{"compound": "monoclinic (P21/c) ZrO2 with Sn on 6.25% of the cation sites", "system": "clamped to the polar phase's (111) plane at -2% biaxial strain, in its own lowest orientation, one quasi-random Zr30Sn2O64 cell", "method": "r²SCAN+rVV10", "remark": "the monoclinic phase is strongly distorted", "average Bader charge of Sn [e]": 2.60, "average Bader charge of Zr [e]": 2.69, "average Bader charge of O [e]": -1.34}